First-principles data

amorphous InGaZnO4 (cooled at 3 K/ps), Ga atom (bonded to 5 O; 3.39 Å from the defect) at an O vacancy holding one H (charge +1; as H on metal; the missing O was bonded to 3 In; nearest metals In at 1.9 Å, In at 2.2 Å, In at 2.3 Å, Ga at 2.9 Å and Ga at 3.5 Å) by r2SCAN (remark: not checked against measurements; a learned potential made the glass; without the cell's charged background, about 0.2 eV higher per unit of positive charge; with the core hole its sign may differ) → initial-state contribution to the Ga 1s binding energy shift from the average over Ga atoms in the defect-free film -0.06 eV, initial-state ΔBE(Ga 1s) vs. the same atom without the defect -0.01 eV